First-principles data

Sn3TeSe2 (Pnma, #62) (temperature: 300) was studied in Boltzmann equation in r2SCAN+rVV10, where its orientation-averaged phonon thermal conductivity at 300 K from r²SCAN Boltzmann transport calculations equals 1.08 W m⁻¹ K⁻¹, its minimum over directions of the lattice thermal conductivity κ_l at 300 K from r2SCAN Boltzmann transport equals 0.70 W m⁻¹ K⁻¹, its highest-to-lowest directional ratio of lattice thermal conductivity κ_l at 300 K obtained by solving the BTE with r2SCAN force constants equals 2.29, its mean relative phonon linewidth at 300 K (BTE, r2SCAN) equals 2.02 % and its r2SCAN BTE coherent share of κ_lat at 300 K equals 12.80 %.
Within Boltzmann equation in r2SCAN, SrB6O4N4 (C2/c, #15) (temperature: 300) is found to have an orientation-averaged phonon thermal conductivity at 300 K from r²SCAN Boltzmann transport calculations of 9.00 W m⁻¹ K⁻¹, a lattice thermal conductivity along the least conductive direction at 300 K (r2SCAN) of 2.60 W m⁻¹ K⁻¹, a lattice thermal conductivity anisotropy κ_max/κ_min at 300 K (r2SCAN) of 6.9, a mean fractional phonon linewidth ⟨Γ/ω⟩ at T = 300 K from r²SCAN of 1.7 % and a r2SCAN BTE coherent share of κ_lat at 300 K of 4.69 %.